Relaxed structures from a DFT study of these cases:
- Pt on Si's site with added H near the interface of HfO2/SiO2 on Si0.75Ge0.25(001) strained to Si
- Pt on Si's site near the interface of HfO2/SiO2 on Si0.75Ge0.25(001) strained to Si

They can include metastable forms and reference structures, such as a clean host or a free molecule. Learned potentials proposed many of the starting structures, and made any amorphous part.

A periodic cell (Ge22H5Hf33O130PtSi99, net moment 1 μB), relaxed in HSE06:
290
Lattice="10.8885 0 0 0 10.8885 0 1.0626 -0.3853 38.1647" pbc="T T T"
O 2.839 2.767 0.101
Si 4.041 3.864 0.23
O 8.307 8.141 0.15
Si 9.472 9.272 0.208
Si 1.594 1.749 0.338
Si 1.995 7.07 0.296
Si 4.062 9.398 0.287
Si 7.2 6.988 0.409
Si 7.493 1.805 0.501
Si 9.129 3.569 0.503
Si 0.24 8.144 1.503
Ge 2.824 0.062 1.555
Si 8.509 0.054 1.638
Si 5.669 2.784 1.613
Si 3.063 5.513 1.636
Ge 5.579 8.186 1.635
Ge 8.294 5.394 1.743
Ge 0.059 2.756 1.77
Si 4.29 1.39 2.939
Ge 1.549 4.222 2.994
Si 9.804 6.798 2.959
Si 1.509 9.526 2.974
Ge 7.011 9.622 2.97
Si 6.904 4.095 3.139
Si 4.327 6.807 3.111
Si 9.758 1.293 3.178
Ge 8.397 8.167 4.344
Si 5.609 0.062 4.365
Ge 2.92 2.745 4.356
Si 8.338 2.718 4.423
Si 0.191 5.516 4.43
Si 2.903 8.204 4.363
Si 0.248 -0.044 4.472
Si 5.64 5.476 4.516
Si 1.554 6.861 5.747
Si 4.275 9.571 5.74
Si 1.575 1.373 5.798
Si 6.974 1.373 5.753
Si 4.247 4.111 5.783
Si 9.723 4.104 5.768
Si 7.037 6.835 5.815
Si 9.733 9.522 5.777
Ge 8.354 0.012 7.145
Ge 5.606 2.724 7.139
Si 11.08 2.739 7.146
Si 5.654 8.231 7.12
Si 2.951 0.042 7.152
Ge 2.89 5.489 7.154
Si 8.406 5.479 7.165
Ge 11.06 8.15 7.174
Si 9.731 1.385 8.534
Si 1.522 4.107 8.534
Ge 6.99 4.132 8.532
Si 4.295 6.888 8.48
Ge 1.551 9.58 8.544
Si 4.285 1.361 8.563
Si 9.719 6.798 8.604
Si 7.007 9.528 8.553
Si 5.663 0.006 9.918
Si 11.037 0.025 9.926
Si 2.934 2.777 9.866
Si 5.613 5.557 9.857
Si 8.353 8.182 9.947
Ge 8.319 2.692 9.971
Si 11.078 5.429 9.955
Ge 2.95 8.182 9.955
Si 1.581 1.39 11.157
Si 4.332 4.16 11.205
Si 9.68 4.107 11.302
Si 1.572 6.777 11.318
Si 6.984 6.82 11.291
Si 4.362 9.557 11.299
Si 9.685 9.557 11.346
Si 6.926 1.337 11.388
H 6.26 3.919 11.739
Ge 11.054 2.649 12.541
Ge 2.994 0.116 12.553
Pt 5.602 2.801 12.714
Si 3.023 5.485 12.72
Ge 8.329 5.474 12.73
Ge 5.684 8.183 12.747
Si 11.104 8.175 12.693
Si 8.293 -0.009 12.833
Ge 1.588 4.033 13.883
Si 1.655 9.578 13.869
Si 4.397 1.31 14.109
Si 9.77 1.31 14.07
Si 9.761 6.846 14.079
Si 6.985 4.086 14.176
Si 4.254 6.891 14.187
Ge 7.021 9.502 14.369
Si 2.677 2.451 15.232
Si 10.941 5.196 15.221
Si 0.553 0.152 15.293
Si 8.72 2.966 15.329
Si 3.245 8.728 15.355
Si 5.028 10.364 15.438
Si 5.865 5.752 15.464
Si 8.27 7.824 15.638
O 1.579 1.345 15.727
O 9.836 4.093 15.784
O 7.079 6.749 15.905
H 0.807 5.805 16.335
O 3.058 3.274 16.579
O 8.188 2.192 16.667
O 11.196 10.225 16.699
O 2.461 8.608 16.823
H 5.279 -0.152 16.86
O 5.135 5.396 16.877
O 8.915 8.069 17.131
Si 1.28 9.347 17.677
Si 2.591 3.368 18.12
O 6.476 3.529 18.063
Si 7.868 2.709 18.163
O 1.074 3.973 18.241
O 10.053 5.909 18.171
Si 5.319 4.634 18.279
Si 9.798 7.494 18.372
O 11.223 8.252 18.397
O 9.227 3.474 18.649
O 2.671 1.898 18.757
O 3.829 4.204 18.782
Si 10.509 4.485 18.812
O 1.978 10.256 18.819
O 7.476 1.488 19.122
O 5.945 5.555 19.455
Si 2.06 0.74 19.678
O 9.016 7.732 19.8
O 11.44 1.234 20.044
O 6.659 10.066 20.136
Si 7.526 0.536 20.411
O 10.718 4.714 20.385
O 9.116 0.237 20.621
O 2.916 0.561 21.03
Si 6.374 5.175 20.97
Si 10.384 1.011 21.218
O 7.814 4.522 21.256
Si 9.191 7.973 21.395
Hf 5.991 8.784 21.456
O 5.267 4.152 21.601
O 6.367 6.647 21.67
O 7.058 1.202 21.796
O 3.238 5.752 21.835
O 10.349 8.933 21.785
Hf 9.706 4.448 21.99
O 4.148 8.219 22.048
O 10.03 2.397 22.057
O 9.311 6.56 22.24
O 7.842 8.543 22.205
O 2.842 3.139 22.334
O 1.552 7.699 22.315
Si 3.876 4.361 22.359
O 11.042 0.267 22.499
Si 3.01 7.181 22.537
O 5.411 10.245 22.739
Hf 3.126 1.026 22.937
O 11.268 4.794 23.314
Hf 0.694 9.227 23.296
O 2.591 9.95 23.449
Hf 7.567 6.621 23.49
Hf 6.571 0.838 23.684
O 4.882 1.925 23.735
O 1.578 1.811 23.886
O 3.831 4.591 24.013
O 6.46 4.997 23.991
Hf 10.429 1.534 24.112
O 8.845 4.853 24.112
O 8.399 1.973 24.164
O 3.341 7.201 24.209
O 5.872 7.595 24.213
Hf 1.835 3.821 24.34
Hf 4.439 9.183 24.289
O 11.454 7.819 24.825
Hf 10.416 6.024 24.891
O 8.718 7.429 24.946
O 10.632 10.603 24.897
O 6.212 10.145 25.055
O 3.704 0.323 25.231
Hf 7.491 3.597 25.178
Hf 5.032 5.906 25.155
O 10.996 3.054 25.422
O 1.366 5.474 25.619
O 6.566 1.667 25.688
Hf 4.528 2.178 25.867
O 2.705 2.997 26.056
O 5.576 3.997 26.098
Hf 2.148 7.306 26.173
O 3.7 8.764 26.188
O 6.689 6.258 26.493
O 3.745 6.016 26.672
O 8.601 9.756 26.683
O 9.779 5.986 26.768
Hf 6.819 -0.255 26.915
Hf 8.293 7.569 26.944
O 1.45 0.762 27.02
O 1.273 9.11 27.035
Hf 10.52 10.417 26.951
O 7.977 3.743 27.073
Hf 3.012 10.46 27.072
O 9.922 1.445 27.206
Hf 0.929 2.7 27.321
O 4.684 0.89 27.51
O 6.497 8.813 27.723
Hf 6.503 4.907 28.06
O 1.933 6.889 28.229
O 9.968 7.922 28.182
O 7.253 1.128 28.343
O 10.379 3.902 28.363
Hf 8.865 2.487 28.541
O 2.233 3.774 28.482
O 4.9 3.672 28.634
Hf 3.371 5.457 28.655
O 8.018 6.162 28.708
Hf 9.95 5.846 28.906
O 5.209 6.387 29.008
O 2.765 9.705 29.035
O 10.614 10.316 29.031
Hf 0.825 8.499 29.137
Hf 5.587 1.87 29.361
O 0.914 1.856 29.521
O 7.29 3.453 29.57
Hf 5.761 8.324 29.551
O 5.396 10.474 29.81
O 3.723 1.497 30.059
O 11.057 6.925 30.273
O 9.259 1.858 30.429
Hf 2.348 2.958 30.363
O 2.885 5.094 30.538
O 7.373 8.207 30.534
Hf 10.885 0.473 30.743
Hf 3.602 10.355 30.683
O 9.536 4.634 30.915
O 0.896 9.345 31.044
O 4.406 8.472 31.057
O 5.848 2.481 31.404
Hf 7.922 3.226 31.558
O 1.94 0.833 31.762
O 1.057 3.672 31.824
Si 10.577 4.481 32.128
Si 7.709 8.397 32.1
O 3.504 3.374 32.222
O 7.068 4.91 32.244
Hf 11.156 7.85 32.3
O 9.874 0.084 32.438
O 2.393 7.2 32.42
O 9.167 7.834 32.358
O 7.462 9.939 32.484
Hf 2.511 5.174 32.617
Si 4.823 2.586 32.672
O 7.809 1.694 32.794
O 11.236 5.797 32.774
O 6.503 7.578 32.913
O 3.209 9.828 32.861
O 4.245 1.107 33.04
Si 8.407 0.235 33.087
O 4.728 5.941 33.103
Hf 4.052 7.941 33.12
Si 2.738 0.461 33.15
O 9.768 3.572 33.236
Si 6.376 5.929 33.249
O 5.423 3.298 34.009
O 11.183 8.701 34.093
O 1.915 0.772 34.466
O 2.437 5.191 34.578
O 8.259 0.053 34.71
O 7.184 5.832 34.662
Si 9.979 3.418 34.894
O 3.416 7.599 34.977
O 11.504 2.87 35.237
O 8.792 2.484 35.426
O 9.624 4.892 35.436
O 9.261 7.447 35.407
O 3.481 2.517 35.493
Si 5.104 2.776 35.535
Si 10.754 8.122 35.526
Si 1.95 1.941 35.596
Si 8.483 6.046 35.623
Si 2.44 6.439 35.598
Si 7.801 1.226 35.718
O 6.191 1.553 35.665
O 11.824 6.969 35.884
O 5.434 3.767 36.788
O 10.807 9.192 36.777
O 1.861 1.247 37.054
O 2.844 5.869 37.069
O 7.863 5.981 37.121
O 8.109 0.768 37.225
H 5.777 9.588 37.247
H 10.683 3.617 37.348
O 4.006 7.923 37.981

A periodic cell (Ge22H5Hf33O130PtSi99, charge -2, net moment 1 μB), relaxed in HSE06:
290
Lattice="10.8885 0 0 0 10.8885 0 1.0626 -0.3853 38.1647" pbc="T T T"
O 2.83 2.744 0.056
O 8.304 8.114 0.11
Si 4.029 3.842 0.238
Si 9.462 9.253 0.219
Si 1.588 1.729 0.344
Si 1.985 7.053 0.309
Si 4.052 9.374 0.293
Si 7.192 6.973 0.418
Si 7.481 1.784 0.511
Si 9.116 3.547 0.506
Si 0.229 8.125 1.511
Ge 2.814 0.04 1.559
Si 8.494 0.029 1.646
Si 5.654 2.757 1.613
Si 3.049 5.49 1.643
Ge 5.571 8.168 1.643
Ge 8.285 5.374 1.746
Ge 0.053 2.738 1.771
Si 4.282 1.365 2.948
Ge 1.541 4.197 3.008
Si 9.795 6.775 2.97
Si 1.5 9.505 2.982
Ge 7.004 9.597 2.987
Si 6.889 4.069 3.136
Si 4.318 6.783 3.117
Si 9.748 1.272 3.179
Si 5.598 0.035 4.38
Ge 2.92 2.723 4.366
Si 8.32 2.693 4.423
Si 0.182 5.494 4.443
Ge 8.39 8.14 4.359
Si 2.893 8.181 4.371
Si 5.628 5.446 4.518
Si 0.238 10.825 4.477
Si 1.571 1.352 5.8
Si 6.96 1.353 5.767
Si 4.239 4.091 5.803
Si 9.701 4.08 5.769
Si 1.548 6.84 5.762
Si 7.022 6.8 5.819
Si 4.266 9.539 5.758
Si 9.725 9.504 5.787
Si 11.069 2.719 7.131
Si 5.638 8.178 7.132
Si 2.949 0.029 7.161
Ge 8.343 -0.015 7.155
Ge 5.599 2.706 7.161
Si 8.386 5.45 7.176
Ge 2.88 5.471 7.177
Ge 11.053 8.133 7.186
Si 9.738 1.367 8.524
Si 1.489 4.085 8.534
Si 4.307 6.831 8.531
Si 6.984 9.487 8.548
Si 4.268 1.348 8.587
Ge 6.987 4.107 8.566
Si 9.7 6.778 8.608
Ge 1.558 9.559 8.553
Si 5.685 -0.009 9.903
Si 11.027 -0.003 9.919
Si 2.907 2.791 9.866
Si 5.577 5.459 9.933
Ge 8.329 2.645 9.965
Si 11.058 5.421 9.964
Ge 2.951 8.165 9.969
Si 8.332 8.152 9.957
Si 1.56 1.381 11.136
Si 4.311 4.032 11.298
Si 9.651 4.102 11.311
Si 1.542 6.787 11.334
Si 6.969 6.78 11.306
Si 4.358 9.57 11.293
Si 6.887 1.347 11.375
Si 9.671 9.539 11.354
H 6.624 3.85 11.847
Ge 2.996 0.148 12.547
Ge 11.055 2.659 12.535
Pt 5.747 2.855 12.737
Si 3.013 5.493 12.653
Ge 5.683 8.187 12.736
Si 11.092 8.189 12.695
Si 8.294 0.019 12.762
Ge 8.332 5.479 12.783
Si 1.653 9.602 13.845
Ge 1.6 4.056 13.862
Si 4.394 1.404 14.033
Si 9.742 1.343 14.057
Si 9.768 6.866 14.107
Si 4.26 6.87 14.164
Si 7.006 4.112 14.27
Ge 7.03 9.554 14.324
Si 2.679 2.452 15.196
Si 10.981 5.216 15.228
Si 0.546 0.187 15.262
Si 3.268 8.746 15.301
Si 8.765 3.039 15.354
Si 5.02 10.427 15.355
Si 5.914 5.8 15.472
Si 8.261 7.891 15.625
O 1.552 1.385 15.739
O 9.943 4.089 15.885
O 7.024 6.896 15.982
H 0.879 5.837 16.321
O 3.063 3.289 16.561
O 8.255 2.216 16.7
O 11.204 10.252 16.689
H 5.271 -0.13 16.794
O 2.489 8.638 16.801
O 5.146 5.442 16.891
O 8.929 8.13 17.138
Si 1.301 9.368 17.629
Si 2.607 3.389 18.087
O 6.492 3.55 18.099
Si 7.891 2.74 18.162
O 10.064 5.947 18.178
O 1.091 3.993 18.263
Si 5.325 4.656 18.258
Si 9.821 7.538 18.342
O 11.251 8.282 18.397
O 9.228 3.514 18.714
O 2.685 1.927 18.76
O 3.841 4.215 18.782
Si 10.523 4.517 18.787
O 1.989 10.267 18.809
O 7.504 1.521 19.142
O 5.939 5.57 19.467
Si 2.067 0.754 19.638
O 9.049 7.758 19.804
O 0.56 1.248 20.034
O 6.674 10.086 20.144
Si 7.542 0.559 20.407
O 10.737 4.757 20.379
O 9.124 0.241 20.654
O 2.914 0.579 21.013
Si 6.365 5.178 20.965
Si 10.404 1.023 21.207
O 7.808 4.549 21.296
Si 9.199 7.98 21.39
Hf 5.997 8.783 21.425
O 5.266 4.151 21.611
O 6.344 6.646 21.684
O 7.062 1.218 21.8
O 3.238 5.766 21.839
O 10.326 8.954 21.839
Hf 9.722 4.465 21.953
O 10.044 2.407 22.06
O 4.156 8.233 22.078
O 7.832 8.53 22.195
O 2.828 3.157 22.334
O 9.326 6.571 22.252
O 1.555 7.718 22.319
Si 3.872 4.371 22.352
O 11.083 0.289 22.491
Si 3.011 7.193 22.541
O 5.437 10.234 22.731
Hf 3.112 1.04 22.902
O 11.266 4.801 23.317
Hf 0.703 9.247 23.303
Hf 7.565 6.609 23.472
O 2.606 9.968 23.451
Hf 6.571 0.841 23.67
O 4.871 1.915 23.724
O 1.586 1.824 23.897
O 3.83 4.594 24.012
O 6.457 4.99 23.999
Hf 10.435 1.55 24.094
O 8.843 4.86 24.124
O 8.403 1.976 24.168
O 3.336 7.203 24.215
O 5.874 7.586 24.231
Hf 1.835 3.831 24.338
Hf 4.451 9.181 24.276
O 11.454 7.833 24.83
Hf 10.411 6.036 24.878
O 8.708 7.432 24.941
O 10.633 10.618 24.892
O 6.217 10.145 25.052
Hf 7.496 3.6 25.175
Hf 5.033 5.906 25.157
O 3.712 0.322 25.254
O 10.995 3.057 25.423
O 1.36 5.483 25.618
O 6.561 1.669 25.681
Hf 4.524 2.176 25.856
O 2.706 3.006 26.059
O 5.577 3.997 26.108
Hf 2.149 7.312 26.17
O 3.702 8.765 26.186
O 6.686 6.262 26.502
O 3.742 6.014 26.673
O 8.605 9.76 26.68
O 9.777 5.995 26.761
Hf 6.823 -0.247 26.906
Hf 8.292 7.569 26.935
Hf 10.525 10.423 26.944
O 1.454 0.764 27.022
O 1.276 9.116 27.037
O 7.978 3.745 27.075
Hf 3.02 10.461 27.073
O 9.925 1.447 27.21
Hf 0.931 2.702 27.316
O 4.689 0.902 27.516
O 6.493 8.826 27.721
Hf 6.502 4.907 28.059
O 1.936 6.896 28.23
O 9.966 7.925 28.18
O 7.256 1.133 28.34
O 10.38 3.907 28.357
Hf 8.868 2.492 28.541
O 2.23 3.779 28.48
O 4.896 3.683 28.646
Hf 3.371 5.46 28.655
O 8.018 6.161 28.707
Hf 9.95 5.85 28.901
O 5.208 6.395 29.008
O 2.767 9.707 29.043
O 10.614 10.319 29.026
Hf 0.822 8.5 29.137
Hf 5.586 1.874 29.359
O 0.912 1.859 29.518
Hf 5.756 8.33 29.547
O 7.289 3.453 29.57
O 5.401 10.484 29.816
O 3.719 1.501 30.053
O 11.058 6.922 30.266
O 9.262 1.86 30.426
Hf 2.347 2.962 30.36
O 2.883 5.095 30.536
O 7.368 8.203 30.527
Hf 10.884 0.473 30.741
Hf 3.606 10.362 30.689
O 9.534 4.635 30.908
O 0.883 9.343 31.044
O 4.408 8.477 31.055
O 5.841 2.486 31.401
Hf 7.919 3.227 31.561
O 1.935 0.828 31.754
O 1.051 3.669 31.819
Si 10.571 4.477 32.125
Si 7.705 8.39 32.093
O 3.497 3.371 32.218
O 7.061 4.911 32.234
O 9.162 7.824 32.342
Hf 11.152 7.85 32.309
O 9.868 0.084 32.43
O 2.388 7.198 32.414
O 7.461 9.933 32.473
Hf 2.505 5.171 32.621
Si 4.818 2.583 32.671
O 7.8 1.684 32.775
O 11.232 5.793 32.769
O 6.499 7.574 32.908
O 3.199 9.823 32.856
O 4.239 1.097 33.015
Si 8.401 0.23 33.083
Si 2.729 0.457 33.147
O 4.724 5.939 33.094
Hf 4.044 7.936 33.127
O 9.756 3.568 33.226
Si 6.371 5.925 33.249
O 5.417 3.29 34.006
O 11.164 8.704 34.089
O 1.902 0.765 34.455
O 2.439 5.188 34.572
O 8.249 0.047 34.699
O 7.178 5.825 34.655
Si 9.969 3.41 34.895
O 3.407 7.591 34.968
O 11.497 2.861 35.215
O 8.775 2.475 35.4
O 9.614 4.887 35.42
O 9.249 7.439 35.385
O 3.471 2.507 35.462
Si 5.095 2.766 35.541
Si 10.739 8.119 35.529
O 6.181 1.538 35.646
Si 1.941 1.931 35.598
Si 8.473 6.04 35.63
Si 2.432 6.431 35.606
Si 7.791 1.215 35.721
O 11.81 6.956 35.847
O 5.427 3.756 36.783
O 10.802 9.18 36.775
O 1.854 1.232 37.043
O 2.825 5.859 37.066
O 7.851 5.97 37.115
O 8.109 0.757 37.215
H 5.761 9.559 37.243
H 10.647 3.574 37.333
O 4.001 7.896 37.966

A periodic cell (Ge22H5Hf33O130PtSi99, charge -3), relaxed in HSE06:
290
Lattice="10.8885 0 0 0 10.8885 0 1.0626 -0.3853 38.1647" pbc="T T T"
O 2.812 2.776 0.149
O 8.275 8.144 0.176
Si 9.442 9.274 0.215
Si 4.016 3.872 0.253
Si 1.965 7.073 0.292
Si 4.036 9.407 0.302
Si 1.567 1.758 0.378
Si 7.161 6.994 0.417
Si 7.462 1.802 0.507
Si 9.099 3.569 0.522
Si 0.21 8.143 1.504
Ge 2.797 0.065 1.575
Si 8.481 0.055 1.647
Si 5.642 2.781 1.624
Si 3.031 5.522 1.645
Ge 8.258 5.396 1.75
Ge 5.549 8.192 1.651
Ge 10.914 2.762 1.801
Si 4.265 1.39 2.955
Ge 1.523 4.23 3.009
Si 9.774 6.799 2.964
Si 1.478 9.522 2.979
Ge 6.985 9.626 2.982
Si 6.871 4.092 3.146
Si 4.295 6.809 3.121
Si 9.722 1.292 3.193
Si 5.58 0.056 4.38
Ge 2.894 2.747 4.364
Si 8.299 2.715 4.43
Si 0.16 5.519 4.439
Si 2.87 8.202 4.37
Ge 8.369 8.166 4.351
Si 5.607 5.471 4.52
Si 0.217 10.84 4.476
Si 4.244 9.558 5.75
Si 1.544 1.37 5.796
Si 6.94 1.372 5.766
Si 4.217 4.111 5.795
Si 9.686 4.103 5.765
Si 7.007 6.828 5.813
Si 1.526 6.862 5.758
Si 9.705 9.522 5.785
Si 2.919 0.037 7.146
Si 11.04 2.734 7.133
Si 5.62 8.204 7.127
Ge 8.323 0.006 7.152
Ge 5.576 2.724 7.15
Ge 2.86 5.49 7.166
Si 8.377 5.479 7.164
Ge 11.032 8.151 7.182
Si 9.702 1.387 8.535
Si 1.469 4.103 8.517
Ge 6.97 4.135 8.534
Si 4.282 6.856 8.514
Si 6.972 9.507 8.544
Si 4.244 1.353 8.558
Si 9.688 6.798 8.607
Ge 1.53 9.575 8.551
Si 2.879 2.783 9.832
Si 5.646 -0.001 9.888
Si 11 0.015 9.919
Si 5.579 5.496 9.902
Ge 8.287 2.69 9.967
Si 11.046 5.429 9.955
Ge 2.931 8.177 9.961
Si 8.314 8.169 9.951
Si 1.544 1.39 11.127
Si 4.325 4.019 11.213
Si 9.636 4.124 11.307
Si 1.552 6.77 11.322
Si 6.966 6.793 11.308
Si 4.346 9.566 11.287
Si 9.637 9.563 11.348
Si 6.82 1.386 11.354
H 6.508 4.009 11.932
Ge 2.989 0.153 12.524
Ge 11.031 2.665 12.514
Si 3.042 5.458 12.662
Ge 5.68 8.193 12.739
Si 11.081 8.188 12.68
Si 8.239 0.051 12.786
Pt 5.706 2.891 12.752
Ge 8.342 5.506 12.791
Ge 1.576 4.055 13.837
Si 1.653 9.599 13.803
Si 9.738 1.344 14.043
Si 4.387 1.378 14.034
Si 9.774 6.886 14.122
Si 4.267 6.861 14.16
Si 7.029 4.122 14.277
Ge 7.017 9.549 14.347
Si 0.543 0.168 15.226
Si 2.66 2.468 15.181
Si 10.983 5.222 15.23
Si 3.247 8.726 15.27
Si 8.768 3.011 15.369
Si 4.996 10.408 15.367
Si 5.907 5.791 15.49
O 1.556 1.365 15.686
Si 8.271 7.895 15.664
O 9.935 4.087 15.833
O 7.029 6.888 15.944
H 0.888 5.827 16.32
O 3.02 3.345 16.506
O 11.178 10.204 16.612
O 8.254 2.184 16.686
O 2.447 8.585 16.728
H 5.23 -0.135 16.8
O 5.17 5.412 16.894
O 8.91 8.114 17.168
Si 1.28 9.337 17.581
Si 2.589 3.404 18.058
O 6.485 3.487 18.053
Si 7.898 2.698 18.176
O 1.084 4.021 18.235
O 10.053 5.936 18.169
Si 5.348 4.617 18.276
O 11.25 8.258 18.35
Si 9.815 7.521 18.387
O 2.652 1.905 18.616
O 9.236 3.503 18.646
O 3.846 4.187 18.745
O 1.991 10.269 18.684
Si 10.515 4.513 18.817
O 7.552 1.472 19.14
Si 2.069 0.743 19.545
O 5.98 5.521 19.456
O 9.102 7.771 19.84
O 0.57 1.224 19.96
O 6.73 10.029 20.097
Si 7.59 0.487 20.414
O 10.718 4.72 20.388
O 9.183 0.185 20.633
O 2.978 0.552 20.85
Si 6.39 5.13 20.98
Si 10.462 0.978 21.189
O 7.817 4.438 21.225
Hf 5.997 8.742 21.405
Si 9.214 7.952 21.456
O 4.14 8.122 21.54
O 5.255 4.116 21.567
O 6.4 6.586 21.691
O 7.098 1.145 21.789
O 3.191 5.717 21.756
O 10.076 2.35 22.028
Hf 9.693 4.403 21.991
O 10.318 8.927 21.957
O 2.819 3.126 22.218
O 9.327 6.505 22.23
O 1.622 7.77 22.233
O 7.845 8.481 22.217
Si 3.846 4.35 22.289
O 11.233 0.267 22.425
Si 3.089 7.215 22.36
O 5.452 10.116 22.735
Hf 3.096 1.034 22.752
O 11.263 4.741 23.283
Hf 0.807 9.224 23.321
O 2.738 9.991 23.445
Hf 7.576 6.608 23.522
O 4.796 1.759 23.647
Hf 6.587 0.779 23.68
O 1.651 1.795 23.882
O 3.83 4.555 23.946
O 6.455 4.96 23.967
O 3.485 7.249 24.002
Hf 10.481 1.521 24.096
O 8.849 4.817 24.099
O 8.44 1.935 24.158
Hf 1.853 3.808 24.317
O 5.925 7.582 24.25
Hf 4.512 9.221 24.427
Hf 10.439 6.001 24.845
O 11.518 7.815 24.819
O 8.805 7.398 24.916
O 10.757 10.611 24.881
O 6.39 10.084 25.023
Hf 5.03 5.88 25.123
Hf 7.47 3.564 25.178
O 3.947 0.153 25.449
O 11.021 2.998 25.406
O 1.403 5.455 25.534
O 6.51 1.687 25.586
Hf 4.494 2.167 25.86
O 2.686 3.018 26.031
O 5.545 3.975 26.087
Hf 2.12 7.256 26.238
O 3.658 8.612 26.18
O 6.759 6.199 26.438
O 3.726 5.962 26.637
O 9.906 5.931 26.744
O 8.74 9.703 26.675
Hf 8.428 7.56 26.943
Hf 10.618 10.4 26.954
Hf 6.795 10.492 26.952
O 1.601 0.727 27.139
O 7.964 3.701 27.07
O 1.344 9.075 27.128
O 10.001 1.414 27.219
Hf 3.227 10.342 27.224
Hf 0.985 2.626 27.325
O 4.548 1.257 27.636
O 6.883 8.607 27.783
Hf 6.545 4.971 28.061
O 10.062 7.843 28.212
O 7.225 1.097 28.286
O 1.909 6.817 28.251
O 10.387 3.834 28.379
Hf 8.85 2.43 28.504
O 2.242 3.751 28.499
O 4.92 3.855 28.734
Hf 3.447 5.432 28.669
O 8.121 6.071 28.72
Hf 10.046 5.79 28.892
O 5.192 6.527 28.927
O 10.638 10.281 29.042
Hf 0.864 8.475 29.187
O 2.823 9.644 29.199
Hf 5.561 1.893 29.345
Hf 5.625 8.535 29.356
O 0.896 1.845 29.596
O 7.281 3.403 29.56
O 5.406 -0.215 29.963
O 3.7 1.58 30.163
O 11.091 6.884 30.328
O 9.214 1.812 30.419
Hf 2.313 2.99 30.385
O 7.226 8.355 30.45
O 2.864 5.123 30.55
Hf 10.852 0.453 30.752
Hf 3.621 10.448 30.806
O 9.525 4.596 30.959
O 4.448 8.572 31.131
O 11.709 9.341 31.095
O 5.824 2.539 31.446
Hf 7.89 3.219 31.528
O 1.895 0.822 31.837
O 1.043 3.71 31.875
Si 7.617 8.456 31.99
Si 10.55 4.485 32.183
O 3.467 3.416 32.272
O 7.074 4.919 32.255
Hf 11.066 7.846 32.291
O 9.086 7.886 32.25
O 2.363 7.229 32.426
O 9.845 0.101 32.475
O 7.409 9.975 32.498
Hf 2.477 5.213 32.611
Si 4.788 2.621 32.689
O 7.795 1.725 32.829
O 11.175 5.814 32.84
O 6.484 7.594 32.878
O 3.189 9.85 32.967
Si 8.371 0.252 33.092
O 4.197 1.145 33.083
O 4.717 5.952 33.103
Hf 4.05 7.961 33.076
Si 2.695 0.476 33.217
Si 6.365 5.958 33.222
O 9.772 3.567 33.304
O 5.388 3.316 34.046
O 11.117 8.71 34.1
O 1.875 0.793 34.536
O 2.415 5.208 34.589
O 8.218 0.065 34.725
O 7.157 5.865 34.66
Si 9.953 3.43 34.942
O 3.42 7.618 34.99
O 11.479 2.898 35.32
O 9.236 7.449 35.442
O 8.775 2.488 35.491
O 9.577 4.897 35.498
Si 10.731 8.128 35.53
Si 1.921 1.967 35.648
O 3.453 2.534 35.559
Si 5.076 2.794 35.557
Si 8.439 6.059 35.632
Si 2.439 6.469 35.585
Si 7.771 1.232 35.733
O 6.162 1.572 35.708
O 11.821 7 35.907
O 5.408 3.78 36.821
O 10.77 9.2 36.792
O 1.83 1.259 37.105
O 2.828 5.881 37.068
O 7.804 6.006 37.132
O 8.073 0.753 37.244
H 5.752 9.597 37.264
H 10.673 3.629 37.382
O 3.976 7.936 38.006
